| Compound | System | Method | Remark | q(EF = E_VBM), Al₀.₂₅Ga₀.₇₅N [e] | Most stable defect charge when the Fermi energy is at the bottom of the Al₀.₂₅Ga₀.₇₅N conduction band [e] |
|---|---|---|---|---|---|
| oxygen vacancy near the Al₂O₃/Al₀.₂₅Ga₀.₇₅N(0001) interface | 4.8 Å into the amorphous Al2O3 from interface 1, the Ga face, (0001), of Al0.25Ga0.75N against Al2O3, at a site bonded to 3 Al | TASK | one site in one model; shallow levels aren't counted; a nearby site is lower; a lower state of another sort isn't counted; a lower structure may be missing | 2 | 0.00 |
| V_N near the Si₃N₄/Al₀.₂₅Ga₀.₇₅N interface on the polar faces of Al₀.₂₅Ga₀.₇₅N | 3.4 Å into the amorphous Si3N4 from interface 1, the metal face, (0001), of Al0.25Ga0.75N against Si3N4, at a site bonded to 3 Si | HSE06 | one site in one model; shallow levels aren't counted; includes a wider rearrangement of the stack | 1 | -1 |